At the PBE level, YScInN3 (No. 44) shows a computed band gap of 1.14 eV. At the HSE06@PBE level, an ultrathin sheet of ordered Mg0.5Cd0.5Cl2 (-2% uniaxial strain in its plane, at right angles to a shortest lattice vector) shows a computed band gap of 5.79 eV. At the GW (G0W0 from LDA) level, BaMg2Bi2 (No. 164) shows a computed band gap of 1.11 eV. According to HSE06@PBE, monoclinic AlNbO4 (-0.5% uniaxial strain along [100]) has a computed band gap of 5.63 eV. According to optB88-vdW, LuPdIn (No. 189) (+2% biaxial strain in the (0001) plane) has a computed band gap of 0.00 eV. According to HSE06@PBE, HfSiC2 (R3m) has a computed band gap of 2.09 eV. According to rVV10+U, YTiAl2O6 (I-42m) has a computed band gap of 2.45 eV. At the PBEsol level, Pt2AgZn (No. 47) (+1% biaxial strain in the (100) plane) shows a computed band gap of 0.00 eV. At the PBE level, Pt3Zn3Ge2 (No. 6) (-2.4% biaxial strain in the (001) plane, other dimensions held) shows a computed band gap of 0.00 eV. According to HSE03, ScCu2GaO4 (No. 164) has a computed band gap of 2.49 eV. According to GW (G0W0 from PBE), CuPt-ordered Ga0.5Al0.5As (No. 160) (+3.6% uniaxial strain along [0001]) has a computed band gap of 1.48 eV. According to LDA, lonsdaleite (C) (No. 194) (at 8 GPa) has a computed band gap of 3.13 eV. Experimentally, C (diamond, Fd-3m) at ambient pressure has a band gap of 5.4 eV (0 K). According to r²SCAN, ordered Cd0.5Zn0.5O (No. 8) (at 12 GPa) has a computed band gap of 0.51 eV. At the PBE level, BaMnPBi (No. 139) (-4.5% uniaxial strain along [001]) (remark: not the ground state) shows a computed band gap of 0.00 eV. According to PBE, V2MnCoAs2 (No. 160) has a computed band gap of 0.18 eV. According to LDA, YGe2TaO8 (No. 119) has a computed band gap of 3.42 eV. At the HSE06@PBE level, AgLi3H8N4 (No. 82) (+3% biaxial strain in the (001) plane) shows a computed band gap of 3.19 eV. At the mBJ level, Y3Si6N11 (No. 100) (-1% uniaxial strain along [001]) shows a computed band gap of 4.10 eV. At the LDA level, CoNi3Si4 (No. 146) (+2.25% shear strain between [0001] and [11-20]) shows a computed band gap of 0.00 eV. According to r²SCAN, ordered Sn0.5GeSi1.5N4 (No. 6) (-1.2% biaxial strain in the (010) plane) has a computed band gap of 3.13 eV. At the SCAN level, NbSSe (No. 164) shows a computed band gap of 0.00 eV. At the PBE level, TaWCo6 (No. 187) (-1% uniaxial strain along [0001]) shows a computed band gap of 0.00 eV. At the PBE level, ZnCuCo4S8 (No. 216) shows a computed band gap of 0.00 eV. According to LDA, tetragonal MoO2 (at 5 GPa, started as rutile) has a computed band gap of 0.00 eV.